Computed values

formula  space group  system  theory  max. principal κ$_L$ (100 K, BTE, r2SCAN) [W/m-K]  average lattice thermal conductivity κ$_L$ at 100 K without isotope scattering (Boltzmann transport equation, r2SCAN) [W/m-K]  4-phonon to total scattering rate ratio for heat-carrying modes (phonon BTE, r2SCAN, 100 K) [%]  mean free path above which phonons carry half of the heat at 100 K (Boltzmann transport, r²SCAN) [nm]  κ$_{lat}$ along the a axis at 100 K from the phonon Boltzmann equation in r2SCAN [W/m-K]  lattice contribution to the thermal conductivity along b at 100 K (Boltzmann transport, r2SCAN meta-GGA) [W/m-K]
ordered Cs$_2$Hg$_{1.5}$Zn$_{1.5}$GeSe$_6$  C2  temperature: 100  DFT-r2SCAN  0.71  0.58  10.4  90.9  0.71  0.59